Computed values

[a dielectric-dependent hybrid + spin-orbit coupling] SrZrO3/La0.5Bi0.5In0.25Y0.75O3 heterojunction, pseudomorphic on SrZrO3(001) (remark: this method failed a lab check: barrier for electrons): electron barrier from the first layer into the second = -0.769 eV